DFT results

| Compound | Space group | Case | Theory | Remark | Substitution energy [eV] |
|---|---|---|---|---|---|
| hexagonal HfZr$_2$B$_6$ | P6/mmm | Ta$_{\mathrm{Zr}}$, 1 in 12 | r2SCAN+D3(BJ)-ATM | - | 1.0 |
| tetragonal CuGa$_3$As$_2$Se$_2$ | P$\bar{4}$m2 | Ge$_{\mathrm{As}}$, 1 in 8 | DFT-PBEsol | - | 0.8 |
| monoclinic Ba$_2$Cu$_2$SSe$_2$ | C2/m | Ni$_{\mathrm{Cu}}$, 1 in 8 | DFT (LDA) | doubtful: it includes the strain energy of another functional's geometry | 1.0 |
| delta′-NbN | - | Al$_{\mathrm{Nb}}$, 1 in 18 | DFT (r2SCAN) | - | 2.1 |